Calculated properties

BiIn3Te2 [P3m1] by r²SCAN+rVV10 => compression modulus 26 GPa
triclinic Fe$_{9}$O$_{10}$ [P$\bar{1}$] by r²SCAN+U => compression modulus 165 GPa
hexagonal Zr$_{2}$SiN [P6$_{3}$/mmc], neutral N-site vacancy by r²SCANh => change in total supercell magnetisation on introducing a vacancy 0.00 Bohr magnetons
trigonal Ta$_{3}$MnFe$_{8}$(01$\bar{1}$3) [P3m1] by DFT-r2SCAN => surface energy per unit area 2.75 J/m2